Computed values

- hexagonal scandium monoselenide (space group P6_3mc): PET-MAD-S 1.6 (machine-learned potential) (remark: doubtful: it includes the strain energy of another functional's geometry) energy relative to the P-3m1 phase 293.5 meV per atom
- rhombohedral gallium(II) sulfide (space group R3m): PET-OMAD-S (machine-learned potential) (remark: doubtful: it includes the strain energy of another functional's geometry) energy relative to the P-6m2 phase 0.07 meV per atom
- orthorhombic ordered Mg0.75Zn0.25F2 (space group Imm2): SevenNet-l3i5 (machine-learned potential) incompressibility 90 GPa
- 4H-Ag (space group P63/mmc): EAM (force field) Hill shear modulus 29.77 GPa, modulus of elasticity (Hill average) 81.54 GPa, single-crystal elastic constant C11 150.6 GPa, single-crystal elastic constant C12 92.61 GPa, single-crystal elastic constant C13 70.54 GPa, single-crystal elastic constant C33 168.3 GPa; vs experimental value: Ag (Fm-3m): Young's modulus 83 GPa (bulk reference value); Ag (fcc, Fm-3m): shear modulus 29 GPa